DFT results

At the HSE06 hybrid DFT level, a complex of substitutional gallium and substitutional gallium (GaSi–GaSi) in diamond cubic silicon [Fd-3m] (charge -1, spin 1/2, about D3d symmetry, nucleus: Si with 3 Si at 2.34 to 2.36 Å and 1 Ga at 2.38 Å, 2.38 Å from the atom with the most spin, mean of 6 alike) shows a net spin on the atom (in its Voronoi cell) of 0.028 electrons, a net s spin on the atom (in its PAW sphere) of 0.001 electrons, a net p spin on the atom (in its PAW sphere) of 0.007 electrons and a net d spin on the atom (in its PAW sphere) of 0.003 electrons.